formula; symmetry; case; method; result
LuScOs4; P63mc; -; PBEsol; volume 17 Å³/atom
Cu7AgCd4; Amm2; -; PET-OMat-S (machine-learned potential); energy of formation 0.0 eV/atom
(11-20) EuGe2-type BaSi2 surface; -; 12.2 Å thick layer; RPBE; density of states within about 0.2 eV of the Fermi level 0.304 states/eV per atom
(0001) D019 Mg3Cd surface; -; 7.7 Å thick layer; RPBE; density of states within about 0.2 eV of the Fermi level 0.532 states/eV per atom